formula; case; method; remark; result
amorphous Si3N4, surface groups: 4.3 NH2/nm² + 4.3 NH/nm²; "reaction N-[C6H12BO2]* + Ru(EtCp)2 → N-Ru(EtCp)* + [C6H12BO2]EtCp (Ru(EtCp)2 = bis(ethylcyclopentadienyl)ruthenium) at a full inhibitor layer of pinacolborane (bound by HBpin + H* → BC6H12O2* + H2; 1.7 per nm²), less one molecule per cell,, 1.16 nm² cell, gas at 10 Pa"; transition-state theory on rev-vdW-DF2//r2SCAN+rVV10; "not checked against measurements; from a constrained structure, not a true saddle; its edge-sharing tetrahedra may be unusually reactive; one patch of a glass that a learned potential made; the final products' energy is unknown; the slab has a lower form; with estimated vibrations"; "log10(r_net / s⁻¹) per site at 150 °C, competing reactions neglected -61.1; log10(r_net / s⁻¹) per site at 250 °C, competing reactions neglected -49.7; log10(r_net / s⁻¹) per site at 350 °C, competing reactions neglected -42.0"
clean (100)-oriented TiN surface; "bis(ethylcyclopentadienyl)ruthenium adsorbed on a full inhibitor layer of butanoic acid (bound by nPrCOOH → C4H7O2* + ½ H2; 5.6 per nm²), less one molecule per cell,, 1.78 nm² cell"; transition-state theory on r2SCAN+rVV10; "not checked against measurements; with estimated vibrations"; "Ea(molecular desorption, 250 °C) in the Arrhenius rate law 0.64 eV; log10 of the prefactor of molecular desorption in s⁻¹ at 250 °C 18.2; 150 °C rate constant for desorption as the intact molecule, as log10(k/s⁻¹) 10.6; 250 °C rate constant for desorption as the intact molecule, as log10(k/s⁻¹) 12.1; 350 °C rate constant for desorption as the intact molecule, as log10(k/s⁻¹) 13.1"
distorted bare cubic TaN(100) surface; "reaction Ru(EtCp)2 → C14H17Ru* + H* (by C-H scission, on the surface's metal atoms; Ru(EtCp)2 = bis(ethylcyclopentadienyl)ruthenium), 1.54 nm² cell"; RPBE//r2SCAN+rVV10; "not checked against measurements; a structure isn't fully relaxed; its electronic state is in doubt; the ideal slab's distortion is peculiar to this cell"; ΔE_rxn (separated reactants → adsorbed products, surface annealed) 0.37 eV
hydroxylated m-HfO2(-111) (2.3 terminal OH/nm², 2.3 bridging OH/nm²); "reaction [C6H6N]* + Hf(NMe2)4 → NMe2* + [C6H6N]Hf(NMe2)3 (Hf(NMe2)4 = tetrakis(dimethylamido)hafnium) at a full inhibitor layer of aniline (bound by aniline + OH* → C6H6N* + H2O; 4.6 per nm²), 1.31 nm² cell, gas at 10 Pa"; transition-state theory on r2SCAN+rVV10; "not checked against measurements; from a constrained structure, not a true saddle; the final products' energy is unknown; with estimated vibrations"; "log10(r_net / s⁻¹) per site at 150 °C, competing reactions neglected -92.6; log10(r_net / s⁻¹) per site at 250 °C, competing reactions neglected -76.6; log10(r_net / s⁻¹) per site at 350 °C, competing reactions neglected -65.7"
OH-terminated wz-CoO(0001), 5.7 bridge-bonded OH per nm², a model for cobalt's native oxide; "reaction HfCl4 → HfCl3* + Cl* at a full inhibitor layer of 3-hexyne (bound by hexyne + H* → C6H11*; 2.8 per nm²), less one molecule per cell,, 1.40 nm² cell, gas at 10 Pa"; transition-state theory on optB88-vdW//r2SCAN+rVV10; "not checked against measurements; the product can fall back, so it assumes a further step that takes 1 s; this method nearly closes the oxide's gap; with estimated vibrations"; "log10(r_net / s⁻¹) per site at 150 °C, competing reactions neglected -0.8; log10(r_net / s⁻¹) per site at 250 °C, competing reactions neglected -0.5; log10(r_net / s⁻¹) per site at 350 °C, competing reactions neglected -0.2"
clean (0001) surface of ruthenium; "reaction Ru(acac)3 → Ru(acac)2* + acac* (Ru(acac)3 = tris(acetylacetonato)ruthenium) at a full inhibitor layer of acetic acid (bound by AcOH → C2H3O2* + ½ H2; 7.6 per nm²), 1.57 nm² cell, gas at 10 Pa"; transition-state theory on optB88-vdW//r2SCAN+rVV10; "not checked against measurements; a surface atom is drawn up, over an unknown barrier; from a constrained structure, not a true saddle; the final products' energy is unknown; with estimated vibrations"; "log10(r_net / s⁻¹) per site at 150 °C, competing reactions neglected -60.1; log10(r_net / s⁻¹) per site at 250 °C, competing reactions neglected -50.0; log10(r_net / s⁻¹) per site at 350 °C, competing reactions neglected -43.1"
a-Al2O3 with a surface OH coverage of 7.2 per nm²; "diethylzinc adsorbed on a full inhibitor layer of (dimethylamino)trimethylsilane (bound by SiMe3(NMe2) + H* → SiC3H9* + C2H7N; 2.7 per nm²), 1.11 nm² cell, gas at 10 Pa"; transition-state theory on ωB97M-V//r2SCAN+rVV10; "not checked against measurements; one patch of a glass that a learned potential made; the slab has a lower form; with estimated vibrations"; log10(θ) at adsorption-desorption equilibrium for the intact molecule, 250 °C, reactions ignored -5.9
OCH3-functionalized α-cristobalite SiO2(101) (4.9 groups nm⁻²); reaction OMe* + MoCl5 → Cl* + MoCl4(OMe), 1.63 nm² cell, gas at 10 Pa; transition-state theory on optB88-vdW//r2SCAN+rVV10; "not checked against measurements; with estimated vibrations"; log10 of the first-order rate constant for desorption of the gaseous product in s⁻¹ at 250 °C 11.8
amorphous WO3 slab with a surface OH density of 4.1 per nm², modeling the native oxide on tungsten; "reaction [C2H5O]* + MoCl5 → Cl* + [C2H5O]MoCl4 at a full inhibitor layer of ethanol (bound by EtOH + OH* → C2H5O* + H2O; 3.4 per nm²), 1.46 nm² cell"; rev-vdW-DF2//r2SCAN+rVV10; "not checked against measurements; a higher saddle may lie on the way; an unconfirmed saddle; one patch of a glass that a learned potential made"; "ETS − E(separated reactants) 0.94 eV; energy barrier with respect to the adsorbed state 1.80 eV"
Ge(100)-(2×1), with one H on each dimer atom; HfCl4 adsorbed, 1.28 nm² cell, gas at 10 Pa; transition-state theory on HSE06-D3(BJ)//r2SCAN+rVV10; not checked against measurements; log10(θ) at adsorption-desorption equilibrium for the intact molecule, 250 °C, reactions ignored -5.6
Si0.5Ge0.5(100) surface with each dimer's Si bearing OH and its Ge bearing H, on alternate sides of the dimer row; reaction MoOCl4 → MoOCl3* + Cl* (opening one of the surface's Si-Ge bonds), 1.22 nm² cell; r2SCAN+rVV10; "this method missed its lab check on barriers; a lower path may exist; an electron probably moves on adsorption; one random arrangement of the alloy; the saddle covers only part of the step; the saddle may be that of another motion"; energy barrier with respect to the adsorbed state 1.26 eV
clean (111) surface of iridium; "tricarbonyl(trimethylenemethane)ruthenium adsorbed on a full inhibitor layer of aniline (bound by aniline → aniline*; 1.3 per nm²), 1.59 nm² cell, gas at 10 Pa"; transition-state theory on r2SCAN+rVV10; "not checked against measurements; with estimated vibrations"; log10(θ) at adsorption-desorption equilibrium for the intact molecule, 250 °C, reactions ignored -4.5
clean (111) surface of copper; "H2 adsorbed on a full inhibitor layer of isopropanol (bound by iPrOH → C3H7O* + ½ H2; 3.4 per nm²), 1.48 nm² cell, gas at 10 Pa"; transition-state theory on optB88-vdW//r2SCAN+rVV10; r2SCAN+rVV10 missed its lab check on layers' densities and losses; log10(θ) at adsorption-desorption equilibrium for the intact molecule, 250 °C, reactions ignored -8.2
hydroxylated monoclinic ZrO2(-111), with 4.5 bridging OH per nm²; (benzene)(1,3-cyclohexadiene)ruthenium adsorbed, 1.33 nm² cell; transition-state theory on rev-vdW-DF2//r2SCAN+rVV10; not checked against measurements; "Ea(molecular desorption, 250 °C) in the Arrhenius rate law 0.66 eV; 150 °C rate constant for desorption as the intact molecule, as log10(k/s⁻¹) 10.2; 250 °C rate constant for desorption as the intact molecule, as log10(k/s⁻¹) 11.8; 350 °C rate constant for desorption as the intact molecule, as log10(k/s⁻¹) 12.8"
bare TiC(100); "reaction [C4H9S]* + Ru(EtCp)2 → EtCp* + [C4H9S]Ru(EtCp) (Ru(EtCp)2 = bis(ethylcyclopentadienyl)ruthenium) at a full inhibitor layer of butanethiol (bound by BuSH → C4H9S* + H*; 2.5 per nm²), 1.21 nm² cell, gas at 10 Pa"; transition-state theory on optB88-vdW//r2SCAN+rVV10; "not checked against measurements; from a constrained structure, not a true saddle; with estimated vibrations"; "activation energy for reaction out of the adsorbed state from the Arrhenius equation at 250 °C 3.25 eV; log10 of the rate constant from the adsorbed state in s⁻¹ at 250 °C -18.2; log10 of the reactive sticking coefficient at 250 °C -25.2"
H-covered Co(0001) (1 ML, fcc sites); reaction MoCl5 → MoCl4* + Cl*, 0.84 nm² cell, gas at 10 Pa; transition-state theory on r2SCAN+rVV10; "this method missed its lab check on sticking probabilities; a structure isn't fully relaxed; another reaction may be faster; the adsorbed molecule has a nearly broken bond; the saddle may be that of another motion"; "activation energy for reaction out of the adsorbed state from the Arrhenius equation at 250 °C 0.74 eV; log10 of the prefactor of the reaction from the adsorbed state in s⁻¹ at 250 °C 13.4; log10 of the rate constant from the adsorbed state in s⁻¹ at 250 °C 6.3; log10 of the forward turnover frequency in s⁻¹ at 250 °C, neglecting the reverse reaction 1.4"
OH-terminated wurtzite ZnO(0001) with a bridging hydroxyl density of 5.6 nm⁻²; "reaction O-[C3H9Si]* + MoO2Cl2 → O-MoOCl2(O[C3H9Si])* at a full inhibitor layer of (dimethylamino)trimethylsilane (bound by SiMe3(NMe2) + H* → SiC3H9* + C2H7N; 2.8 per nm²), less one molecule per cell,, 1.44 nm² cell, gas at 10 Pa"; transition-state theory on HSE06-D3(BJ)//r2SCAN+rVV10; "not checked against measurements; an unconfirmed saddle; other bonds change too; the polar slab has an unscreened field; the product can fall back, so it assumes a further step that takes 1 s; with estimated vibrations"; "log10(r_net / s⁻¹) per site at 250 °C, competing reactions neglected -10.6; log10(r_net / s⁻¹) per site at 400 °C, competing reactions neglected -5.3; log10(r_net / s⁻¹) per site at 550 °C, competing reactions neglected -3.5"
silicon (100)-(2×1) surface in which every dimer carries one NH2 group and one hydrogen atom (NH2 always on the same side of the row); RuO4 adsorbed, 1.18 nm² cell; transition-state theory on rev-vdW-DF2//r2SCAN+rVV10; "not checked against measurements; a lower, reacted state exists; an electron probably moves on adsorption"; "Ea(molecular desorption, 250 °C) in the Arrhenius rate law 0.58 eV; 150 °C rate constant for desorption as the intact molecule, as log10(k/s⁻¹) 7.8; 250 °C rate constant for desorption as the intact molecule, as log10(k/s⁻¹) 9.1; 350 °C rate constant for desorption as the intact molecule, as log10(k/s⁻¹) 10.0; 450 °C rate constant for desorption as the intact molecule, as log10(k/s⁻¹) 10.6"
amorphous MoO3 with 4.1 × 10¹⁴ OH/cm² (model of Mo native oxide); "reaction O-H* + HfCl4 → O-HfCl3* + HCl at a full inhibitor layer of pyridine (bound by pyridine → C5H4N* + H*; 2.0 per nm²), less one molecule per cell,, 1.46 nm² cell, gas at 10 Pa"; transition-state theory on r2SCAN+rVV10; "not checked against measurements; a structure isn't fully relaxed; one patch of a glass that a learned potential made; with estimated vibrations"; "kB T² d ln k_des/dT for the gaseous product at 250 °C 0.45 eV; lg(A/s⁻¹), desorption of the gaseous product, T = 250 °C 15.6; log10 of the first-order rate constant for desorption of the gaseous product in s⁻¹ at 250 °C 11.2"
clean (110) surface of tungsten; "reaction MoOCl4 → MoOCl3* + Cl* at a full inhibitor layer of aniline (bound by aniline → C6H6N* + ½ H2; 2.7 per nm²), less one molecule per cell,, 1.48 nm² cell"; r2SCAN+rVV10; not checked against measurements; final-state energy with products adsorbed, relative to reactants at infinite separation -6.12 eV
hydroxylated hexagonal La2O3(0001), with 10.0 OH per nm²; Mo(CO)6 adsorbed, 1.20 nm² cell; rev-vdW-DF2//r2SCAN+rVV10; "not checked against measurements; a lower, reacted state exists; the slab has a lower form; the surface has many forms, and lower ones may exist"; E_ads of the molecule (negative = bound) -0.38 eV
uncovered Cu(111) compared with OH/NH-terminated β-Si3N4(0001) (6.0 and 6.0 per nm² respectively); initial uptake of dimethylbis(methylcyclopentadienyl)hafnium with no inhibitor, precursor at 10 Pa; transition-state theory on rev-vdW-DF2//r2SCAN+rVV10 (no better than guessing on published processes); "this method missed its lab check on sticking probabilities; first steps on ideal surfaces, not a film's selectivity; the limits are for a further step that takes 1 s or no time; the slab has a lower form; this approach missed its lab check on selectivity; uptake on Cu(111) may be too high"; "lower limit of lg of the ratio of uptake rates, Cu(111) over hydroxylated Si3N4, at 150 °C -6.3; lower limit of lg of the ratio of uptake rates, Cu(111) over hydroxylated Si3N4, at 250 °C -4.9; lower limit of lg of the ratio of uptake rates, Cu(111) over hydroxylated Si3N4, at 350 °C -3.9; upper-bound estimate of the decadic logarithm of the uptake-rate ratio of Cu(111) to hydroxylated Si3N4 at 150 °C -3.2; upper-bound estimate of the decadic logarithm of the uptake-rate ratio of Cu(111) to hydroxylated Si3N4 at 250 °C -2.7; upper-bound estimate of the decadic logarithm of the uptake-rate ratio of Cu(111) to hydroxylated Si3N4 at 350 °C -2.4"